DFT results

Crystal; Symmetry; Theory; Remark; ΔH_f [eV atom⁻¹]
SrIn2O4 (strontium indium oxide); P21/m; LDA; doubtful: it includes the strain energy of another functional's geometry; -2.39
Cs2AgBiCl6 (cesium silver bismuth chloride); I4/m; GGA-PBEsol; -; -1.40
MnWIr6 intermetallic; P-6m2; HSE06; not the ground state; -0.31
CrMo3B4; Cm; PET-OMat-S (machine-learned potential); -; -0.48
InSnBi intermetallic; F-43m; GGA-PBEsol; -; 0.10
La4NiPt3Sn2; Cm; r²SCAN; -; -1.04
La4Y2PSb5; P-1; PET-OMat-S (machine-learned potential); -; -1.27
Ba3Cu4Sb4; C2/m; GGA-PBEsol; -; -0.59